Calculated properties

monoclinic HfIn2Br2I4 (C2/m, #12) (biaxial ε∥ = +1.5%, (100) plane) was studied in DFT-HSE06, where its unit cell dimension a equals 13.54 Å, its lattice constant b equals 8.274 Å, its unit-cell edge length c equals 8.277 Å, its crystal density equals 4.852 g/cm^3, its mean nearest-neighbour distance equals 2.893 Å and its minimum first-shell distance around Hf equals 2.558 Å.

TiWO5 (Amm2) (-1% biaxial strain in the (010) plane) was studied in DFT-r2SCAN, where its unit cell dimension a equals 3.724 Å, its lattice constant b equals 3.824 Å, its unit-cell edge length c equals 12.59 Å, its crystal density equals 5.773 g/cm^3, its mean nearest-neighbour distance equals 1.876 Å and its minimum first-shell distance around Ti equals 1.863 Å.

trigonal Rh8HfMg3 (P3m1, #156) was studied in DFT-r2SCAN, where its unit cell dimension a equals 5.113 Å, its unit-cell edge length c equals 8.376 Å, its crystal density equals 9.409 g/cm^3 and its mean nearest-neighbour distance equals 2.657 Å.

Within DFT-r2SCAN, rhombohedral Pb4CdS4Se (R3m, #160) ([11-20] axis strained uniaxially by +0.75%) is found to have a unit cell dimension a of 4.181 Å, a unit-cell edge length c of 51.10 Å, a crystal density of 7.359 g/cm^3, a mean nearest-neighbour distance of 2.915 Å, a minimum first-shell distance around Pb of 2.955 Å and a largest Pb–ligand distance in the first coordination shell of 3.067 Å.

Within DFT-r2SCAN, tetragonal Al4Ni2PtIr (I4mm, #107) is found to have a unit cell dimension a of 4.061 Å, a unit-cell edge length c of 12.60 Å, a crystal density of 9.793 g/cm^3, a mean nearest-neighbour distance of 2.535 Å, a minimum first-shell distance around Ir of 2.534 Å and a largest Ir–ligand distance in the first coordination shell of 3.164 Å.

orthorhombic IrMnSrAs2 (F222, #22) ([001] axis strained uniaxially by -1.6%) was studied in DFT-PBEsol, where its unit cell dimension a equals 5.625 Å, its lattice constant b equals 5.629 Å, its unit-cell edge length c equals 12.09 Å, its crystal density equals 8.412 g/cm^3, its mean nearest-neighbour distance equals 2.596 Å and its minimum first-shell distance around Ir equals 2.434 Å.

tetragonal In5Ag (I4/mcm, #140) was studied in DFT-r2SCAN, where its unit cell dimension a equals 7.187 Å, its unit-cell edge length c equals 11.56 Å, its crystal density equals 7.583 g/cm^3 and its mean nearest-neighbour distance equals 2.979 Å.

CuPdAu7 (P312) was studied in DFT-r2SCAN, where its unit cell dimension a equals 4.988 Å, its unit-cell edge length c equals 6.970 Å, its crystal density equals 17.12 g/cm^3 and its mean nearest-neighbour distance equals 2.806 Å.

Within DFT-HSE06, Al2Se3S2 (Cm) (-2% uniaxial strain along [010]) is found to have a unit cell dimension a of 10.51 Å, a lattice constant b of 6.100 Å, a unit-cell edge length c of 7.407 Å, a crystal density of 3.474 g/cm^3, a mean nearest-neighbour distance of 2.320 Å and a minimum first-shell distance around Se of 2.437 Å.

trigonal Zn2Sn2TeSSe2 (P3m1, #156) (under 6 GPa pressure) was studied in r²SCAN+rVV10, where its unit cell dimension a equals 3.845 Å, its unit-cell edge length c equals 14.99 Å, its crystal density equals 5.932 g/cm^3, its mean nearest-neighbour distance equals 2.506 Å, its minimum first-shell distance around Se equals 2.654 Å and its largest Se–ligand distance in the first coordination shell equals 2.666 Å.

trigonal MoW2NbS8 (P3m1, #156) ([1-100] axis strained uniaxially by -1.2%) was studied in r²SCAN+rVV10, where its unit cell dimension a equals 3.186 Å, its unit-cell edge length c equals 24.80 Å, its crystal density equals 6.147 g/cm^3, its mean nearest-neighbour distance equals 2.412 Å, its minimum first-shell distance around S equals 2.401 Å and its largest S–ligand distance in the first coordination shell equals 2.447 Å.

monoclinic C6H5NO3 (P2_1/m, #11) was studied in HSE06+D3, where its unit cell dimension a equals 6.795 Å, its lattice constant b equals 6.077 Å, its unit-cell edge length c equals 7.780 Å, its crystal density equals 1.560 g/cm^3, its mean nearest-neighbour distance equals 1.144 Å and its cell angle beta (conventional cell) equals 112.8 °.

orthorhombic Sn4ZnAlIn4Mg2 (I222, #23) was studied in DFT-r2SCAN, where its unit cell dimension a equals 6.483 Å, its lattice constant b equals 6.492 Å, its unit-cell edge length c equals 14.15 Å, its crystal density equals 5.994 g/cm^3, its mean nearest-neighbour distance equals 2.923 Å and its minimum first-shell distance around In equals 2.986 Å.

trigonal NiPt2Zr3Ge3 (P3m1, #156) (biaxial ε∥ = -0.5%, (11-20) plane) was studied in DFT-HSE06, where its unit cell dimension a equals 4.273 Å, its unit-cell edge length c equals 10.44 Å, its crystal density equals 9.424 g/cm^3, its mean nearest-neighbour distance equals 2.573 Å, its minimum first-shell distance around Pt equals 2.621 Å and its largest Pt–ligand distance in the first coordination shell equals 2.672 Å.

cubic TiHfLaKO6 (F-43m, #216) was studied in DFT-r2SCAN, where its unit cell dimension a equals 8.005 Å, its crystal density equals 6.478 g/cm^3 and its mean nearest-neighbour distance equals 2.136 Å.

Within DFT-r2SCAN, cubic Ga4Ni4Ru3FeMn4 (P-43m, #215) is found to have a unit cell dimension a of 5.846 Å, a crystal density of 9.078 g/cm^3 and a mean nearest-neighbour distance of 2.506 Å.

Within DFT-HSE06, rhombohedral Ga3InBP5 (R3m, #160) (biaxial ε∥ = -0.75%, (11-20) plane) is found to have a unit cell dimension a of 3.777 Å, a unit-cell edge length c of 46.69 Å, a crystal density of 4.204 g/cm^3, a mean nearest-neighbour distance of 2.253 Å, a minimum first-shell distance around P of 1.946 Å and a largest P–ligand distance in the first coordination shell of 2.511 Å.

tetragonal Ti2YN3 (I4/mmm, #139) (biaxial ε∥ = -1%, (001) plane) was studied in DFT-r2SCAN, where its unit cell dimension a equals 3.160 Å, its unit-cell edge length c equals 13.38 Å, its crystal density equals 5.631 g/cm^3, its mean nearest-neighbour distance equals 2.090 Å, its minimum first-shell distance around Y equals 2.235 Å and its largest Y–ligand distance in the first coordination shell equals 2.356 Å.

Within DFT-r2SCAN, orthorhombic ordered Sn0.25Ge0.75S (Pmmm, #47) (under 1.5 GPa pressure) is found to have a unit cell dimension a of 3.854 Å, a lattice constant b of 5.471 Å, a unit-cell edge length c of 7.739 Å, a crystal density of 4.731 g/cm^3, a mean nearest-neighbour distance of 2.693 Å and a minimum first-shell distance around Sn of 2.735 Å.

tetragonal K3SeO4F (I4/mcm, #140) was studied in DFT-HSE06, where its unit cell dimension a equals 7.389 Å, its unit-cell edge length c equals 11.53 Å, its crystal density equals 2.946 g/cm^3 and its mean nearest-neighbour distance equals 2.128 Å.

Within DFT-HSE06, monoclinic Li8TeSe3O16 (P2, #3) is found to have a unit cell dimension a of 5.890 Å, a lattice constant b of 5.907 Å, a unit-cell edge length c of 7.974 Å, a crystal density of 4.046 g/cm^3, a mean nearest-neighbour distance of 1.823 Å and a cell angle beta (conventional cell) of 90.62 °.

Within DFT-r2SCAN, tetragonal Cu8Pt (I4/mmm, #139) is found to have a unit cell dimension a of 7.679 Å, a unit-cell edge length c of 3.652 Å, a crystal density of 10.85 g/cm^3 and a mean nearest-neighbour distance of 2.515 Å.

Within DFT-HSE06, tetragonal Al3B2Sb5 (I-4m2, #119) (biaxial ε∥ = -3%, (001) plane) is found to have a unit cell dimension a of 3.938 Å, a unit-cell edge length c of 30.27 Å, a crystal density of 5.034 g/cm^3, a mean nearest-neighbour distance of 2.460 Å, a minimum first-shell distance around B of 2.332 Å and a largest B–ligand distance in the first coordination shell of 2.340 Å.

Within DFT-HSE06, stannite-type ZnCu2SiTe4 ([110] axis strained uniaxially by +1.5%) is found to have a unit cell dimension a of 6.034 Å, a unit-cell edge length c of 11.88 Å, a crystal density of 5.613 g/cm^3, a mean nearest-neighbour distance of 2.571 Å, a minimum first-shell distance around Si of 2.543 Å and a largest Si–ligand distance in the first coordination shell of 2.548 Å. When unstrained ZnCu2SiTe4 (stannite, I-42m) is measured, a = 5.972, c = 11.797 Å (300 K) and the density is 5.77 g/cm³ (300 K, X-ray).